Compound	Space group	Case	Functional	Remark	Substitution energy [eV]
Pd7Ge	Fm-3m	Sn substituting for Ge, 1 in 4	TPSS	doubtful: it includes the strain energy of another functional's geometry	-0.62